Calculated properties

unpassivated (10-10) face of wurtzite ZnO, ordered monolayer of the phosphonic acid C11H25O4P (R-PO(OH)2 → RPO3H* + H*, R = 11-hydroxyundecyl, H* on a surface anion), surface density 2.39 molecules per nm², 2 in each cell | BEEF-vdW on rev-vdW-DF2 geometries (remark: not checked against measurements; protons moved, so the layer isn't quite the equation's product) | SAM formation energy per molecule vs the unfunctionalized surface and gas-phase precursor (negative if exothermic) -3.63 eV
bare GaN(10-10), ordered monolayer of the carboxylic acid C7H6O2 (R-COOH → RCOO* + H*, R = phenyl, H* on a surface anion), 4.06 molecules per nm², 2 per cell | BEEF-vdW on rev-vdW-DF2 geometries (remark: not checked against measurements) | SAM formation energy per molecule vs the unfunctionalized surface and gas-phase precursor (negative if exothermic) -3.12 eV
bare Ir(111) surface, ordered monolayer of the sulfonic acid C8H18O3S (R-SO3H → RSO3* + ½ H2, R = octyl), surface density 5.24 molecules per nm², 1 in each cell | rev-vdW-DF2 (remark: not checked against measurements; a thicker slab probably binds a little more strongly) | SAM formation energy per molecule vs the unfunctionalized surface and gas-phase precursor (negative if exothermic) -1.38 eV | monolayer formation energy per unit area from the uncoated surface and the gas (negative if favourable) -7.2 eV/nm²
bare rutile GeO2(110), ordered monolayer of the amine C10H6F17N (R-NH2 → RNH2*, R = 1H,1H,2H,2H-perfluorodecyl), 3.74 molecules per nm², 2 per cell | r2SCAN+rVV10 on rev-vdW-DF2 geometries (remark: not checked against measurements; sensitive to the slab's thickness) | SAM formation energy per molecule vs the unfunctionalized surface and gas-phase precursor (negative if exothermic) -2.51 eV
bare Ag(111), ordered monolayer of the amine C10H6F17N (R-NH2 → RNH2*, R = 1H,1H,2H,2H-perfluorodecyl), 2.32 molecules per nm², 1 per cell | r2SCAN+rVV10 on rev-vdW-DF2 geometries (remark: not checked against measurements) | SAM formation energy per molecule vs the unfunctionalized surface and gas-phase precursor (negative if exothermic) -1.54 eV | bare-substrate work function 4.52 eV
clean (10-10) facet of AlN, ordered monolayer of the carboxylic acid C19H38O2 (R-COOH → RCOO* + H*, R = octadecyl, H* on a surface anion), surface density 2.59 molecules per nm², 2 in each cell | BEEF-vdW on rev-vdW-DF2 geometries (remark: not checked against measurements) | SAM formation energy per molecule vs the unfunctionalized surface and gas-phase precursor (negative if exothermic) -5.50 eV
bare Au(111), ordered monolayer of the alkyne C14H26 (R-C≡CH → RCC* + ½ H2, R = dodecyl), 3.92 molecules per nm², 2 per cell | optB88-vdW on rev-vdW-DF2 geometries (remark: not checked against measurements; without the herringbone reconstruction) | SAM formation energy per molecule vs the unfunctionalized surface and gas-phase precursor (negative if exothermic) -1.06 eV
bare Al(111) surface, ordered monolayer of the carboxylic acid C9H18O2 (R-COOH → RCOO* + ½ H2, R = octyl), surface density 4.15 molecules per nm², 2 in each cell | r2SCAN+rVV10 on rev-vdW-DF2 geometries (remark: not checked against measurements; a thicker slab binds a little more weakly) | SAM formation energy per molecule vs the unfunctionalized surface and gas-phase precursor (negative if exothermic) -2.35 eV